DFT results

| Crystal | Case | Theory | Remark | Initial-state O 1s core-level binding energy shift relative to the O average in the defect-free film [eV] | Change in the atom's initial-state O 1s binding energy on introducing the defect [eV] |
|---|---|---|---|---|---|
| amorphous InGaZnO4 of low density (4.75 g/cm³) | O atom (bonded to 2 In and 2 Ga; 3.70 Å from the defect) at interstitial H (charge -1; as H on metal; nearest metals Ga at 1.5 Å, In at 3.0 Å, Ga at 3.2 Å, Ga at 3.4 Å and Ga at 3.5 Å) | r2SCAN meta-GGA | not checked against measurements; a learned potential made the glass; usually not the lowest form at this charge; without the cell's charged background, about 0.2 eV higher per unit of positive charge; with the core hole its sign may differ | -0.52 | -0.15 |
| a-InGaZnO (In:Ga:Zn = 2:1:1) | O atom (bonded to 3 In; 3.82 Å from the defect) at interstitial H (charge -1; as H on metal; nearest metals Ga at 1.6 Å, Zn at 2.4 Å, In at 2.7 Å, In at 3.3 Å and In at 3.3 Å) | r2SCAN meta-GGA | not checked against measurements; a learned potential made the glass; usually not the lowest form at this charge; without the cell's charged background, about 0.2 eV higher per unit of positive charge; with the core hole its sign may differ | 0.29 | -0.07 |